DFT results

Within r²SCAN, Mn₂N (#136) is found to have a density of 6.462 g/cm³, a mean distance to the nearest neighbour of 1.967 Å, a lattice constant a of 4.712 Å, a lattice constant c of 2.867 Å and a mean distance from the Mn site to its 3 nearest neighbours of 1.973 Å. Measurements on Mn2N (phase not stated) find a density of 6.572 g/cm³ (X-ray density).
In3AlGa2N3Sb3 (P31m) was studied in r²SCAN, where its density equals 5.862 g/cm³, its mean distance to the nearest neighbour equals 2.178 Å, its lattice constant a equals 6.755 Å, its lattice constant c equals 6.581 Å and its mean distance from the N site to its 4 nearest neighbours equals 2.216 Å.
Ni₁₂Ti₂Si₇ (#147) was studied in r²SCAN, where its density equals 6.683 g/cm³, its mean distance to the nearest neighbour equals 2.292 Å, its lattice constant a equals 9.196 Å, its lattice constant c equals 3.381 Å and its mean distance from the Ti site to its 20 nearest neighbours equals 2.990 Å.
Br (#217) was studied in HSE06+D3, where its density equals 2.020 g/cm³, its mean distance to the nearest neighbour equals 2.273 Å, its lattice constant a equals 10.17 Å and its mean distance from the Br site to its first shell of neighbours equals 2.273 Å. Experimentally, Br2 (orthorhombic, Cmce) has a density of 4.05 g/cm³ (123 K).
Within r²SCAN, Ni₃Pt₄RuSi₄ (#6) is found to have a density of 12.56 g/cm³, a mean distance to the nearest neighbour of 2.334 Å, a lattice constant a of 5.837 Å, a lattice constant b of 3.725 Å, a lattice constant c of 7.118 Å and a β of the conventional cell of 91.52 °.
PdCo₂Ti₃Si₃ (#38) was studied in r²SCAN, where its density equals 6.225 g/cm³, its mean distance to the nearest neighbour equals 2.403 Å, its lattice constant a equals 3.728 Å, its lattice constant b equals 10.38 Å, its lattice constant c equals 6.234 Å and its mean distance from the Pd site to its 12 nearest neighbours equals 2.709 Å.
AlNi₃Co₄ (#10) was studied in PBEsol, where its density equals 8.546 g/cm³, its mean distance to the nearest neighbour equals 2.430 Å, its lattice constant a equals 4.242 Å, its lattice constant b equals 2.506 Å, its lattice constant c equals 8.178 Å and its β of the conventional cell equals 101.3 °.
Within r²SCAN, Hg₇MgS₅Se₃ (#156) is found to have a density of 7.020 g/cm³, a mean distance to the nearest neighbour of 2.566 Å, a lattice constant a of 4.245 Å, a lattice constant c of 27.67 Å and a mean distance from the Hg site to its 4 nearest neighbours of 2.607 Å.
AlCo₇ (#225) ((001) plane strained biaxially by +0.8%) was studied in r²SCAN, where its density equals 8.193 g/cm³, its mean distance to the nearest neighbour equals 2.498 Å, its shortest distance from Co to its first shell of neighbours equals 2.498 Å, its longest distance from Co to its first shell of neighbours equals 2.524 Å and its strain normal to the (001) plane equals -1.313 %.
SnInSc (#63) was studied in r²SCAN, where its density equals 6.628 g/cm³, its mean distance to the nearest neighbour equals 3.013 Å, its lattice constant a equals 4.284 Å, its lattice constant b equals 15.46 Å, its lattice constant c equals 4.213 Å and its mean distance from the Sc site to its 12 nearest neighbours equals 3.221 Å.
MgZnSi2P4O16 (C2/m) was studied in r²SCAN, where its density equals 3.621 g/cm³, its mean distance to the nearest neighbour equals 1.575 Å, its lattice constant a equals 14.50 Å, its lattice constant b equals 5.040 Å, its lattice constant c equals 7.561 Å and its β of the conventional cell equals 119.3 °.
Within PBEsol, MgHgSe₂ (#36) is found to have a density of 5.947 g/cm³, a mean distance to the nearest neighbour of 2.570 Å, a lattice constant a of 4.160 Å, a lattice constant b of 16.24 Å, a lattice constant c of 6.330 Å and a mean distance from the Hg site to its 5 nearest neighbours of 2.998 Å.
Within PBEsol, PuB₁₂ (#225) (ε_[001] = +1%, uniaxial) is found to have a density of 6.047 g/cm³, a mean distance to the nearest neighbour of 1.782 Å, a shortest distance from B to its first shell of neighbours of 1.700 Å, a longest distance from B to its first shell of neighbours of 1.779 Å and a mean transverse strain of -0.185 %. In the lab, unstrained PuB12 (fcc, Fm-3m) shows a density of 5.842 g/cm³.
Within r²SCAN, PbScBa₆O₂ (#123) (ordered P4/mmm structure with 67% unlike-atom pairs) is found to have a density of 5.408 g/cm³ and a mean distance to the nearest neighbour of 2.978 Å.
Cu₂GeS₃ (#8) (chemically ordered, Imm2) was studied in r²SCAN, where its density equals 4.477 g/cm³ and its mean distance to the nearest neighbour equals 2.246 Å. As measured, Cu2GeS3 (tetragonal) has a density of 4.45 g/cm³.
Within r²SCAN, In₂Ag₆Cu₃ (#12) is found to have a density of 9.767 g/cm³, a mean distance to the nearest neighbour of 2.799 Å, a lattice constant a of 9.216 Å, a lattice constant b of 3.909 Å, a lattice constant c of 10.42 Å and a β of the conventional cell of 104.7 °.
Cu₂SnBaP₂ (#164) was studied in r²SCAN, where its density equals 5.889 g/cm³, its mean distance to the nearest neighbour equals 2.619 Å, its lattice constant a equals 4.068 Å, its lattice constant c equals 8.758 Å and its mean distance from the Sn site to its 12 nearest neighbours equals 3.075 Å.
Within PBEsol, NiCo₄RuAl₄ (#123) is found to have a density of 7.236 g/cm³, a mean distance to the nearest neighbour of 2.454 Å, a lattice constant a of 2.871 Å, a lattice constant c of 14.02 Å and a mean distance from the Al site to its 14 nearest neighbours of 2.645 Å.
BaSrCaFeO6 (P4/nmm) was studied in r²SCAN, where its density equals 5.147 g/cm³, its mean distance to the nearest neighbour equals 2.073 Å, its lattice constant a equals 5.752 Å and its lattice constant c equals 8.130 Å.
BiAlS (#12) was studied in r2SCAN+D3(BJ), where its density equals 5.471 g/cm³, its mean distance to the nearest neighbour equals 2.439 Å, its lattice constant b equals 3.882 Å, its lattice constant c equals 7.323 Å, its β of the conventional cell equals 111.7 ° and its mean distance from the Al site to its 4 nearest neighbours equals 2.433 Å.
Within r²SCAN, AuScCa₂S₆ (#225) is found to have a density of 3.769 g/cm³, a mean distance to the nearest neighbour of 2.591 Å, a lattice constant a of 9.678 Å and a mean distance from the Ca site to its 12 nearest neighbours of 3.422 Å.
Within PBEsol, Pt₂F₅ (#15) is found to have a density of 7.658 g/cm³, a lattice constant c of 6.278 Å, a β of the conventional cell of 103.3 ° and a mean distance from the Pt site to its 6 nearest neighbours of 2.146 Å.
Zr₄SSe₆Te (#8) was studied in r2SCAN+D3(BJ), where its density equals 5.305 g/cm³, its mean distance to the nearest neighbour equals 2.670 Å, its lattice constant a equals 27.08 Å, its lattice constant b equals 3.703 Å, its lattice constant c equals 6.410 Å and its β of the conventional cell equals 103.5 °.
Fe₂NbZr₃ (#123) was studied in r²SCAN, where its density equals 7.640 g/cm³, its mean distance to the nearest neighbour equals 2.788 Å, its lattice constant a equals 3.180 Å, its lattice constant c equals 10.28 Å and its mean distance from the Zr site to its first shell of neighbours equals 2.745 Å.